Computed values

1. TaCu2 (Immm): DFT (r2SCAN) average volume per atom 13.7 Å3/atom
2. CrCo₂Ni₉ (P4/mmm): DFT-PBEsol average volume per atom 10.5 Å3/atom